Computed values

| Formula | Symmetry | Method | Remark | Energy of formation [eV per atom] |
|---|---|---|---|---|
| Ti₃MoAl₄ intermetallic | C2 | BEEF-vdW | - | -0.30 |
| Y₂ScAg₃O₆ (yttrium scandium silver oxide) | C2/m | r2SCAN meta-GGA | - | -2.48 |
| RuRhZnSn intermetallic | F4̄3m | optB88-vdW | - | -0.12 |
| Y₃In intermetallic | P4/mmm | r2SCAN meta-GGA | - | -0.31 |
| C1 N2 Ta3 | Amm2 | optB86b-vdW | - | -1.03 |
| Sc3ZrSn2 | P-4m2 | HSE06 hybrid DFT | doubtful: it includes the strain energy of another functional's geometry | -0.63 |
| Ba₂LaBiO₆ (barium lanthanum bismuth oxide) | R3̄ | MACE-MPA-0 (machine-learned potential) | - | -2.54 |
| Al2 Ga2 O8 Si1 | C2/m | DFT (PBEsol) | - | -2.56 |
| RhNiP (rhodium nickel phosphide) | F4̄3m | LAK | - | -0.62 |
| Ag8 F6 Se1 | R3̄ | MS1 | doubtful: it includes the strain energy of another functional's geometry | -0.74 |
| Ge1 Mo1 Si1 Ti1 | Pmm2 | DFT (PBEsol) | - | -0.37 |
| Ba2NiCd | R3m | r2SCAN+rVV10 | - | -0.05 |
| Cl4 Si1 | I4̄2m | SCAN+rVV10 | - | -1.48 |
| defect chalcopyrite MnGa₂Se₄ | - | vdW-DF2 | - | -0.57 |
| TaNb₂C₂ (tantalum niobium carbide) | Immm | r2SCAN+SOC | - | -0.69 |
| Mg3Ga3Si2TaO14 | P321 | r2SCAN+D3(BJ) | - | -2.70 |
| Sn₇C (tin carbide) | Cm | HSE06 hybrid DFT | - | 0.49 |
| ZrTeHCl | R3m | RPA@r2SCAN | - | -1.20 |
| Ru₂CoAl₃ intermetallic | P4/mmm | r2SCAN meta-GGA | - | -0.65 |
| BaZnAg₂Ga intermetallic | I4mm | PET-OMAD-S (machine-learned potential) | - | -0.25 |
| La₂PtTe (lanthanum platinum telluride) | R3̄m | r2SCAN+rVV10 | - | -1.51 |
| Be₂PbZnTe₄ (beryllium lead zinc telluride) | P3m1 | r2SCAN+D3(BJ) | - | -0.34 |
| ordered Mg₀.₂₅Zn₁.₇₅SO | Cm | r2SCAN meta-GGA | - | -1.36 |
| Y₂AgGa intermetallic | Amm2 | MACE-MPA-0 (machine-learned potential) | - | -0.46 |